Calculated properties

With HSE06 ΔSCF on r2SCAN+rVV10 geometries, we obtain for a Si atom (in C4H12NSi; bonded to 2 C and N, and to C of the surface) of reacted SiMe3(NMe2) (split into C4H12NSi (on C and Si) and CH3 (on Si)) on clean hexagonal 4H-SiC(11-20) (coverage 0.93 per nm²) (remark: not checked against measurements; other products may be lower) a Si 2p3/2 core-electron binding energy shift (ΔCEBE) from Si attached to N and 3 C in an isolated Me3SiNMe2 molecule of 0.98 eV.
With HSE06 ΔSCF on r2SCAN+rVV10 geometries, we obtain for a Si atom (in ClH2Si; bonded to 2 H and Cl, and to 2 O of the surface) of the adsorbed product of the step O-H* + SiH2Cl2 → O-SiH2Cl* + HCl on hydroxylated m-ZrO2(-111) at a bridging OH coverage of 4.5 nm⁻² (coverage 0.75 per nm²) (remark: not checked against measurements; the product may have lower forms) a Si 2p3/2 core-level shift relative to Si bonded to 2 H and 2 Cl in gas-phase SiH2Cl2 of -2.64 eV.
Calculations on a Si atom (bonded to 3 Cl and Si; one of 2 alike) of intact adsorbed Si2Cl6 on clean (110) surface of tungsten (coverage 0.88 per nm²) with PBEsol ΔSCF on r2SCAN+rVV10 geometries (remark: not checked against measurements; at best metastable, as a reacted form is lower) yield an EB(Si 2p3/2) + Φ(adsorbate-free surface) − EB(Si 2p3/2, Si bonded to 3 Cl and Si in Si2Cl6 gas) of -1.72 eV.
With RPBE ΔSCF on r2SCAN+rVV10 geometries, we obtain for a Si atom (in C8H21N2Si; bonded to H and 2 N, and to O of the surface) of reacted SiH2(NEt2)2 (split into C8H21N2Si (on O) and H (on Mo)) on Mo(110) slab with a p(2×1) array of O adatoms in threefold-coordinated hollows (½ monolayer) (coverage 0.55 per nm²) (remark: not checked against measurements; other products may be lower) a core-level Si 2p3/2 binding-energy shift (relative to Si bonded to 2 H and 2 N in gaseous SiH2(NEt2)2, after adding the adsorbate-free surface's work function) of 0.11 eV.
Calculations on a Si atom (bonded to 2 F) of gaseous silicon difluoride (SiF2) (isolated molecule) with CCSD(T) with a fixed core hole on r2SCAN+rVV10 geometries yield a ΔBE(Si 2p3/2) vs. gas-phase SiH4 (reference Si bonded to 4 H) of 2.82 eV.
Calculations on a Si atom (in C4H13N2Si; bonded to H and 2 N, and to O of the surface) of the adsorbed product of the step O-H* + SiH(NMe2)3 → O-SiH(NMe2)2* + HNMe2 on chlorinated α-Al2O3(0001), with 5.1 terminal Cl and 5.1 bridging OH per nm² (coverage 0.73 per nm²) with r2SCAN ΔSCF on r2SCAN+rVV10 geometries (remark: not checked against measurements; the product may have lower forms) yield a shift in Si 2p3/2 binding energy relative to Si bonded to H and 3 N in SiH(NMe2)3 gas of 2.54 eV, an initial-state part of the Si 2p3/2 shift (relative to Si bonded to H and 3 N in gaseous SiH(NMe2)3) of 3.45 eV and a final-state (screening) part of the Si 2p3/2 shift (relative to Si bonded to H and 3 N in gaseous SiH(NMe2)3) of -0.91 eV.
With RPBE ΔSCF on r2SCAN+rVV10 geometries, we obtain for a Si atom (in C4H12NSi; bonded to 2 H and N, and to N of the surface) of the adsorbed product of the step SiH2(NEt2)2 → SiH2(NEt2)* + NEt2* on TiN(100) (clean surface) (coverage 0.86 per nm²) (remark: not checked against measurements; the program warned about the relaxation's electronic state; the product may have lower forms; the hole is probably overscreened in this small cell) a core-level Si 2p3/2 binding-energy shift (relative to Si bonded to 2 H and 2 N in gaseous SiH2(NEt2)2, after adding the adsorbate-free surface's work function) of -1.48 eV.
Calculations on a Si atom (in Cl3Si; bonded to 3 Cl, and to O of the surface) of the adsorbed product of the step Si2Cl6 → SiCl3* + SiCl3* (SiCl3 = trichlorosilyl) on clean rutile TiO2(110) (coverage 0.87 per nm²) with HSE06 ΔSCF on r2SCAN+rVV10 geometries (remark: not checked against measurements; the product may have lower forms) yield a Si 2p3/2 core-level shift with respect to Si bound to 3 Cl and another Si in gaseous Si2Cl6 of -0.34 eV.
With r2SCAN ΔSCF on r2SCAN+rVV10 geometries, we obtain for a Si atom (bonded to O and 3 C) of intact adsorbed SiMe3(OH) on bare NiSi(010), in the setting Pnma, whose b is the shortest axis (coverage 0.89 per nm²) (remark: not checked against measurements; the thin slab distorts; the surface is metastable, as it has a lower form; the hole is probably overscreened in this small cell) a core-level Si 2p3/2 binding-energy shift (relative to Si bonded to O and 3 C in gaseous SiMe3(OH), after adding the adsorbate-free surface's work function) of 0.27 eV and a final-state (screening) part of the Si 2p3/2 shift (relative to Si bonded to O and 3 C in gaseous SiMe3(OH), after adding the adsorbate-free surface's work function) of -1.73 eV.
Calculations on a Si atom (in Cl4H3N2Si2; bonded to 3 Cl and Si) of the adsorbed product of the step N-Si(SiCl3)Cl2* + N2H4 → N-Si(SiCl3)Cl(NHNH2)* + HCl (earlier: Si2Cl6 binds at N-H and loses Cl as HCl; SiCl3 = trichlorosilyl) on β-Si3N4(0001) with 6.0 NH2 and 6.0 NH per nm² (coverage 0.67 per nm²) with HSE06 ΔSCF on r2SCAN+rVV10 geometries (remark: not checked against measurements; the product may have lower forms) yield a Si 2p3/2 core-level shift with respect to Si bound to 3 Cl and another Si in gaseous Si2Cl6 of -1.91 eV.